First-principles data

- CsPbPS4 in Pnma: r2SCAN+rVV10 field gradient Vzz (Cs) 7.36 ×10²¹ V/m², field gradient's asymmetry (Cs) 0.55, quadrupole coupling size (Cs) 0.611 MHz, highest NQR line (Cs) 0.127 MHz, field gradient Vzz (Pb) 15.8 ×10²¹ V/m², field gradient's asymmetry (Pb) 0.39
- Ag<sub>2</sub>La<sub>8</sub>Zn in C2/m, no. 12: r2SCAN meta-GGA field gradient Vzz (Ag) 8.83 ×10²¹ V/m², field gradient's asymmetry (Ag) 0.55, field gradient Vzz (Zn) -1.26 ×10²¹ V/m², field gradient's asymmetry (Zn) 0.48, quadrupole coupling size (Zn) 3.71 MHz, highest NQR line (Zn) 1.07 MHz
- AuSc<sub>2</sub>Zn in Pmmn, no. 59: r2SCAN meta-GGA field gradient Vzz (Sc) 0.50 ×10²¹ V/m², field gradient's asymmetry (Sc) 0.75, quadrupole coupling size (Sc) 2.69 MHz, highest NQR line (Sc) 0.541 MHz, field gradient Vzz (Zn) 2.27 ×10²¹ V/m², field gradient's asymmetry (Zn) 0.60
- CoTe<sub>2</sub>Y<sub>6</sub> in Amm2, no. 38: r2SCAN+rVV10 field gradient Vzz (Co) 5.03 ×10²¹ V/m², field gradient's asymmetry (Co) 0.75, quadrupole coupling size (Co) 51.1 MHz, highest NQR line (Co) 10.3 MHz, field gradient Vzz (Te) -9.96 ×10²¹ V/m², field gradient's asymmetry (Te) 0.25
- cubic O<sub>3</sub>RuSr in Pm-3m, no. 221: r2SCAN meta-GGA field gradient Vzz (Sr) 0.00 ×10²¹ V/m², field gradient Vzz (Ru) 0.00 ×10²¹ V/m², field gradient Vzz (O) 10.4 ×10²¹ V/m², field gradient's asymmetry (O) 0.00, quadrupole coupling size (O) 6.47 MHz, highest NQR line (O) 1.94 MHz
- AgAu<sub>2</sub>Cu<sub>2</sub>Ga<sub>2</sub> in C2/m, no. 12: r2SCAN meta-GGA field gradient Vzz (Cu) 1.49 ×10²¹ V/m², field gradient's asymmetry (Cu) 0.90, quadrupole coupling size (Cu) 7.91 MHz, highest NQR line (Cu) 4.46 MHz, field gradient Vzz (Ag) -6.69 ×10²¹ V/m², field gradient's asymmetry (Ag) 0.09
- C18H15N3O in P21: r2SCAN+rVV10 field gradient Vzz (O) 17.1 ×10²¹ V/m², field gradient's asymmetry (O) 0.66, quadrupole coupling size (O) 10.6 MHz, highest NQR line (O) 2.96 MHz
- AgInS<sub>2</sub> in R-3m, no. 166: r2SCAN meta-GGA field gradient Vzz (S) -0.61 ×10²¹ V/m², field gradient's asymmetry (S) 0.00, quadrupole coupling size (S) 1.03 MHz, highest NQR line (S) 0.514 MHz
- F<sub>8</sub>K<sub>2</sub>PbSr in P2/m, no. 10: r2SCAN meta-GGA field gradient Vzz (K) 2.35 ×10²¹ V/m², field gradient's asymmetry (K) 0.99, quadrupole coupling size (K) 3.43 MHz, highest NQR line (K) 1.97 MHz, field gradient Vzz (Sr) -8.76 ×10²¹ V/m², field gradient's asymmetry (Sr) 0.51
- CuTiZnZr in Pma2, no. 28: r2SCAN meta-GGA field gradient Vzz (Zn) -1.59 ×10²¹ V/m², field gradient's asymmetry (Zn) 0.16, quadrupole coupling size (Zn) 4.69 MHz, highest NQR line (Zn) 1.40 MHz
- Ca<sub>2</sub>O<sub>7</sub>V<sub>2</sub> in C2/m, no. 12: r2SCAN meta-GGA field gradient Vzz (Ca) 2.43 ×10²¹ V/m², field gradient's asymmetry (Ca) 0.69, quadrupole coupling size (Ca) 2.40 MHz, highest NQR line (Ca) 0.488 MHz, field gradient Vzz (V) 4.43 ×10²¹ V/m², field gradient's asymmetry (V) 0.32
- BaGaRh<sub>2</sub>Sn in I4mm, no. 107: r2SCAN meta-GGA field gradient Vzz (Ga) 6.88 ×10²¹ V/m², field gradient's asymmetry (Ga) 0.00, quadrupole coupling size (Ga) 28.4 MHz, highest NQR line (Ga) 14.2 MHz, field gradient Vzz (Sn) 2.97 ×10²¹ V/m², field gradient's asymmetry (Sn) 0.00
- Bi<sub>2</sub>MgPd<sub>9</sub> in P4/mmm, no. 123: r2SCAN meta-GGA field gradient Vzz (Mg) 0.21 ×10²¹ V/m², field gradient's asymmetry (Mg) 0.00, quadrupole coupling size (Mg) 0.998 MHz, highest NQR line (Mg) 0.299 MHz, field gradient Vzz (Bi) 3.58 ×10²¹ V/m², field gradient's asymmetry (Bi) 0.00
- AsCsH<sub>2</sub>Zn<sub>2</sub> in Cmcm, no. 63: r2SCAN meta-GGA field gradient Vzz (Cs) -1.99 ×10²¹ V/m², field gradient's asymmetry (Cs) 0.64, quadrupole coupling size (Cs) 0.165 MHz, highest NQR line (Cs) 0.034 MHz, field gradient Vzz (Zn) -2.64 ×10²¹ V/m², field gradient's asymmetry (Zn) 0.24
- Ru<sub>3</sub>Si<sub>5</sub>Y<sub>2</sub> in Ibam, no. 72: r2SCAN meta-GGA field gradient Vzz (Y) 3.90 ×10²¹ V/m², field gradient's asymmetry (Y) 0.05
- AgSn<sub>3</sub>Sr<sub>4</sub> in Pmm2, no. 25: r2SCAN meta-GGA field gradient Vzz (Ag) -10.9 ×10²¹ V/m², field gradient's asymmetry (Ag) 0.73